According to r²SCAN ΔSCF on r²SCAN+rVV10 geometries, a surface Ru atom (bonded to 9 Ru, and to O and C of the adsorbate; 1.2 Å below the adsorbate-free surface's top heavy atom; one of 3 alike) beside intact adsorbed Cr(CO)6 on 0.25 ML O(hcp)/Ru(0001)-(2×2) (coverage 0.99 × 10¹⁴ cm⁻²) (remark: its lab check passed, but had no case like this; at best metastable, as a reacted form is lower) has a Ru 3d5/2 BE (vs. E$_{F}$, one-point calibration to experiment) of 279.83 eV, a Ru 3d5/2 binding energy shift relative to the substrate peak of -0.16 eV, an initial-state contribution to the Ru 3d5/2 core-level shift relative to the substrate peak of -0.15 eV and a Ru 3d5/2 final-state shift vs. the substrate line of -0.01 eV.